Computed values

According to r2SCAN, Li3In(BO3)2 (space group P21/c, monoclinic) has a mean Bader basin volume (Li) of 3.1 Å³, a mean Bader basin volume (In) of 12.5 Å³, a mean Bader basin volume (B) of 1.5 Å³ and a mean Bader basin volume (O) of 15.3 Å³.

At the r2SCAN level, V5W2Mo5 (space group C2/m, monoclinic) shows a formation energy of -0.11 eV/atom.

At the r2SCAN level, BaCaAu3 (space group Cmcm, orthorhombic) shows an electrons per atom (filled shells, Ba 5p) of 6.0, a band centre from the Fermi level (filled shells, Ba 5p) of -13.96 eV, an electrons per atom (filled shells, Au 5d) of 9.8 and a band centre from the Fermi level (filled shells, Au 5d) of -4.51 eV.

At the r2SCAN level, TiNi4Si2 (space group P42/mnm) shows a states at the Fermi level of 0.66 per eV per atom.

According to r²SCAN+rVV10, CsLuCuSe3 (space group P21/m) has a volume of 28.9 Å³/atom.

According to r2SCAN, ZrPt5Ga (space group P4/mmm, tetragonal) has a unscreened plasma energy of free electrons of 4.38 eV, a least unscreened plasma energy over polarisations of 3.31 eV, a lowest plasmon of 12.93 eV, a sunlight absorbed by an opaque piece of 44 %, a daylight through a 10 nm film of 10 % and a width of hyperbolic range of 0.00 eV.

According to r2SCAN, Sc2ZnS (space group Cmcm, orthorhombic) has a width of hyperbolic range of 0.00 eV and a mean interband ε2 from 800 to 2500 nm of 35.

According to r2SCAN, Ta3B4 (space group Immm, orthorhombic) has a unscreened plasma energy of free electrons of 6.12 eV, a least unscreened plasma energy over polarisations of 5.68 eV, a lowest plasmon of 23.75 eV, a plasmonic quality −ε1/ε2 at 633 nm of 0.16, a sunlight absorbed by an opaque piece of 38 % and a daylight through a 10 nm film of 26 %.